| Formula | Space group | System | Functional | Remark | Result |
|---|---|---|---|---|---|
| PbSnSe2 | P4/nmm | neutral Sn-on-Pb antisite, 32-atom cell, from the pure elements | DFT (LDA) | doubtful | defect formation energy 0.25 eV |
| ordered W0.5Mo0.5Se2 | P-6m2, No. 187 | neutral selenium vacancy (next to 3 W), in-plane strain: -1.6% biaxial, plane: (0001), cell size: 24 atoms, μi = μi(pure element) | optB88-vdW | - | defect formation energy 2.46 eV |
| Sc5YN6 | Cmmm, No. 65 | (010) surface plane, slab thickness = 6.8 Å | DFT-r2SCAN | - | mean distance to the nearest neighbour 2.251 Å; distance between the film's outermost nuclei 4.679 Å; shortest distance between two atoms 2.212 Å |
| TiTa2C3 | P-3m1, No. 164 | - | DFT-PBEsol | - | density of states within about 0.4 eV of the Fermi level 0.315 states/eV per atom |
| ordered YScAl0.5In0.5N3 | Cm, No. 8 | - | DFT-PBEsol | - | volume 12.0 Å³ per atom |
| GaAl3N3P | P3m1 | - | PET-OMAD-S (machine-learned potential) | - | lowest optical phonon at the zone centre (negative if imaginary) 109.9 cm⁻¹ |
| ordered Sn0.25Si0.25Ge0.5 | P3m1, No. 156 | - | DFT-PBEsol | - | volume 24.9 Å³ per atom |
| Si2SnGe | P-4m2 | - | DFT-r2SCAN | - | highest zone-centre vibration of the computed cell 386.9 cm⁻¹; energy of mixing from SiGe and SiSn in the F-43m structure 40.28 meV/atom |
| MnFeSSe | Pmm2 | sheet, 2 layers | DFT-r2SCAN | doubtful: the cells may be in different spin or electronic states, so their differences needn't come from the stated change | work function 5.12 eV |
| NiFeB | Fmmm, No. 69 | (110) surface plane, slab thickness = 3.6 Å | DFT-PBEsol | - | net moment 0.77 μB per atom |
| CoSi2 | I4/mmm | Al substituting for Si, under -1.2% of biaxial strain in the (001) plane, 1 in 16 | PET-MAD-S 1.6 (machine-learned potential) | - | substitution energy 0.21 eV |
| ordered PdGe0.5Si0.5 | Pmc2_1, No. 26 | (010) surface plane, slab thickness = 12.6 Å | DFT-PBE | - | work function 4.33 eV |
| MnRuP2 | P21/m | - | DFT-PBEsol | - | lattice constant a 5.430 Å; lattice constant b 2.947 Å; lattice constant c 6.017 Å; density 7.519 g/cm³; mean distance to the nearest neighbour 2.277 Å; β of the conventional cell 90.73 ° |
| VTaAl2O8 | Cm, No. 8 | neutral oxygen vacancy (site 7 of 8), 36-atom host supercell | DFT-PBEsol | - | mean outward shift of the defect site's first shell of neighbours 0.306 Å; largest shift of a host atom 0.306 Å |
| ordered Ta0.5Nb0.5C | P-6m2, No. 187 | substitutional oxygen impurity at the carbon site (next to 3 Nb and 2 Ta), 1-in-16 replacement | DFT (LDA) | - | lattice constant a 3.661 Å; lattice constant c 4.377 Å; mean distance from the doped site to its 5 nearest neighbours 2.178 Å; change in volume per atom -0.200 % |
| elemental silicon | - | (001) surface plane, H-terminated 10.9 Å slab | PET-MAD-S 1.6 (machine-learned potential) | - | surface energy relative to the bulk and H2 molecules 0.603 J/m² |